compound; symmetry; expt.; theory; result
Ba₂Y₈Fe₁₃; P3̄m1, No. 164; -; DFT-r2SCAN; "D_calc 5.33 g/cm3; decomposition energy (negative if stable) 113 meV atom⁻¹; cohesive energy (E_coh) 4.15 eV per atom; DOS at the Fermi level 0.85 per eV per atom"
AgV₂O₆; C2/c, No. 15; -; r²SCAN+U; "D_calc 3.85 g/cm3; decomposition energy (negative if stable) 32 meV atom⁻¹"
Ba₂LaN₂; R3̄m, No. 166; -; r²SCAN+rVV10; "D_calc 5.39 g/cm3; decomposition energy (negative if stable) 19 meV atom⁻¹; cohesive energy (E_coh) 4.66 eV per atom; DOS at the Fermi level 0.43 per eV per atom"
Sr4Nb5O15; C2/m; -; DFT-r2SCAN; "D_calc 5.45 g/cm3; decomposition energy (negative if stable) 1 meV atom⁻¹; cohesive energy (E_coh) 6.54 eV per atom; DOS at the Fermi level 0.21 per eV per atom"
CaTbFeCoSi4; P21/m; -; DFT-r2SCAN; "D_calc 5.37 g/cm3; decomposition energy (negative if stable) 32 meV atom⁻¹; DOS at the Fermi level 0.35 per eV per atom"
Os₂TaSi; Fm3̄m, No. 225; -; DFT-r2SCAN; "D_calc 16.92 g/cm3; decomposition energy (negative if stable) 271 meV atom⁻¹; cohesive energy (E_coh) 7.40 eV per atom; DOS at the Fermi level 0.92 per eV per atom"
YThBe2Si2; P-3m1; -; DFT-r2SCAN; "D_calc 5.97 g/cm3; decomposition energy (negative if stable) 5 meV atom⁻¹; cohesive energy (E_coh) 5.19 eV per atom; DOS at the Fermi level 0.42 per eV per atom"
Pd₂Au₁₀Sn₃; Cm, No. 8; -; DFT-r2SCAN; "D_calc 15.49 g/cm3; decomposition energy (negative if stable) 60 meV atom⁻¹; cohesive energy (E_coh) 3.54 eV per atom; DOS at the Fermi level 0.26 per eV per atom"
W₁₄Os₃Ir₁₅; P1, No. 1; -; DFT-r2SCAN; "D_calc 21.19 g/cm3; decomposition energy (negative if stable) 0 meV atom⁻¹; cohesive energy (E_coh) 7.88 eV per atom; DOS at the Fermi level 0.55 per eV per atom"
ilmenite sodium niobium oxide; -; NaNbO3 (orthorhombic, Pbcm): density = 4.55 g/cm³; DFT-r2SCAN; "D_calc 4.25 g/cm3; decomposition energy (negative if stable) -49 meV atom⁻¹; cohesive energy (E_coh) 5.95 eV per atom"
BaY2Hf3Te3; I4/mmm; -; DFT-r2SCAN; "D_calc 7.87 g/cm3; decomposition energy (negative if stable) 165 meV atom⁻¹; cohesive energy (E_coh) 5.02 eV per atom; DOS at the Fermi level 0.54 per eV per atom"
Pb₃BiIr₄O₁₄; C2/m, No. 12; -; DFT-r2SCAN; "D_calc 10.92 g/cm3; decomposition energy (negative if stable) 33 meV atom⁻¹; cohesive energy (E_coh) 4.66 eV per atom; DOS at the Fermi level 0.39 per eV per atom"